Calculated properties

compound	space group	case	method	result
Ir3Ga2Al	P4/mmm	+1.5% biaxial strain in the (001) plane, other dimensions held	TM	strain-induced change in total energy 10.71 meV/atom; average in-plane stress (σxx + σyy)/2 (tensile > 0) 8.007 GPa
rock-salt scandium monoselenide	-	+2% biaxial strain in the (001) plane, other dimensions held	GW (G0W0 from PBEsol)	calculated bandgap energy 0.00 eV
KLuIn2Br6	R3	-	HSE06	bulk modulus K 12 GPa
ordered GaP0.5As0.5	P3m1	-	PBEsol	cell volume per atom 21.3 Å3/atom